Computed values

| formula | method | remark | result |
|---|---|---|---|
| PtSeTe/WTe2 heterobilayer | r2SCAN+rVV10 | - | adhesion energy 15.7 meV Å⁻²; interface spacing 3.83 Å; interface dipole energy 0.0967 eV |
| fcc Cu(110)/cubic CdS(110) | r2SCAN+rVV10 | this method failed a lab check: work of separation | ideal work of separation 1.42 J/m^2 |